* the gas-phase dissociation NHEt⁺ (rearranged) → MeCH=NH + H⁺, parent molecule: ethylaminyl radical: ωB97M-V//ωB97X-D3(BJ) (remark: not checked against measurements) energy change on dissociation at 0 K 9.28 eV
* the gas-phase dissociation SiH2Cl2⁻ → SiH2Cl⁻ + Cl: ωB97M-V//ωB97X-D3(BJ) (remark: not checked against measurements) energy change on dissociation at 0 K 3.10 eV
* gas-phase reaction RuFCl⁻ → RuF⁻ + Cl: ωB97M-V//ωB97X-D3(BJ) (remark: not checked against measurements) energy change on dissociation at 0 K 5.35 eV
* gas-phase dissociation SiF3(OiPr)⁺ → SiF2(OiPr) + F⁺: ωB97M-V//ωB97X-D3(BJ) (remark: not checked against measurements) energy change on dissociation at 0 K 14.09 eV
* gas-phase dissociation Ta(NtBu)(NH2)2⁺ → Ta(NH2)2⁺ + NtBu: ωB97M-V//ωB97X-D3(BJ) (remark: not checked against measurements; a ground state's spin is unsure) energy change on dissociation at 0 K 6.04 eV
* gas-phase formation of NH3⁺ from Rh(NH3)⁺ by elimination of atomic Rh: ωB97M-V//ωB97X-D3(BJ) (remark: not checked against measurements; a ground state's spin is unsure; an atom's spin-orbit lowering may be too small) energy change on dissociation at 0 K 5.16 eV
* gas-phase dissociation TiCl3(acac)⁺ → TiCl2(acac) + Cl⁺, acac: acetylacetonato: ωB97M-V//ωB97X-D3(BJ) (remark: not checked against measurements) energy change on dissociation at 0 K 6.81 eV
* gas-phase reaction TiCl3(O2CH)⁻ → TiCl2(O2CH)⁻ + Cl: ωB97M-V//ωB97X-D3(BJ) (remark: not checked against measurements; far from the other functionals) energy change on dissociation at 0 K 4.41 eV
* dissociation of ScCl3(OH2)⁺ into ScCl3⁺ and H2O in the gas phase: ωB97M-V//ωB97X-D3(BJ) (remark: not checked against measurements) energy change on dissociation at 0 K 1.96 eV
* gas-phase fragmentation of C2H5Br⁺ to H⁺ and neutral CH3CHBr, parent molecule: bromoethane: ωB97M-V//ωB97X-D3(BJ) (remark: not checked against measurements) energy change on dissociation at 0 K 7.50 eV
* gas-phase reaction PO2Cl⁻ → POCl⁻ + O: ωB97M-V//ωB97X-D3(BJ) (remark: not checked against measurements) energy change on dissociation at 0 K 5.60 eV
* gas-phase dissociation SiMe2(NMe2)⁻ → SiMe2⁻ + NMe2: ωB97M-V//ωB97X-D3(BJ) (remark: not checked against measurements) energy change on dissociation at 0 K 3.36 eV
* gas-phase reaction CoCl2Br⁻ → CoCl2⁻ + Br: ωB97M-V//ωB97X-D3(BJ) (remark: not checked against measurements) energy change on dissociation at 0 K 3.08 eV
* gas-phase dissociation TeH(NMe2)⁻ (in loosely held pieces) → Te(NMe2)⁻ + H: ωB97M-V//ωB97X-D3(BJ) (remark: not checked against measurements) energy change on dissociation at 0 K 1.57 eV
* gas-phase dissociation SiCl3(NEtMe)⁺ → SiCl2(NEtMe) + Cl⁺: ωB97M-V//ωB97X-D3(BJ) (remark: not checked against measurements) energy change on dissociation at 0 K 9.35 eV
* gas-phase reaction MnCl(CO)4⁻ → Mn(CO)4⁻ + Cl: ωB97M-V//ωB97X-D3(BJ) (remark: not checked against measurements; far from the other functionals; the double hybrid and the other functionals disagree) energy change on dissociation at 0 K 4.18 eV
* gas-phase reaction S(O)H⁻ → SH⁻ + O: ωB97M-V//ωB97X-D3(BJ) (remark: not checked against measurements) energy change on dissociation at 0 K 3.19 eV
* gas-phase dissociation SiMe3F⁺ → SiMe3 + F⁺: ωB97M-V//ωB97X-D3(BJ) (remark: not checked against measurements) energy change on dissociation at 0 K 14.53 eV
* gas-phase dissociation Nb(NtBu)Cl3⁺ → NbCl3 + NtBu⁺ (rearranged): ωB97M-V//ωB97X-D3(BJ) (remark: not checked against measurements; the double hybrid and the other functionals disagree) energy change on dissociation at 0 K 2.08 eV
* gas-phase dissociation SnF4(AsH3)⁻ (in loosely held pieces) → SnF3(AsH3)⁻ (as loosely held pieces) + F: ωB97M-V//ωB97X-D3(BJ) (remark: not checked against measurements) energy change on dissociation at 0 K 2.79 eV
* gas-phase dissociation CF3CF=CHF⁻ → CF3CFCF + H⁻, parent molecule: (Z)-1,2,3,3,3-pentafluoropropene: ωB97M-V//ωB97X-D3(BJ) (remark: not checked against measurements; the ion is twisted about the double bond; the ion is at best metastable) energy change on dissociation at 0 K 4.18 eV
* gas-phase fragmentation of TiF2Cl⁺ to Cl⁺ and neutral TiF2: ωB97M-V//ωB97X-D3(BJ) (remark: not checked against measurements) energy change on dissociation at 0 K 8.35 eV
* the gas-phase dissociation OtBu⁺ (rearranged) → Me2CO + CH3⁺, parent molecule: tert-butoxyl radical: ωB97M-V//ωB97X-D3(BJ) (remark: not checked against measurements) energy change on dissociation at 0 K 4.02 eV
* gas-phase dissociation RhCp(OH2)⁻ (in loosely held pieces) → Rh(OH2) + Cp⁻: ωB97M-V//ωB97X-D3(BJ) (remark: not checked against measurements; a ground state's spin is unsure) energy change on dissociation at 0 K 1.85 eV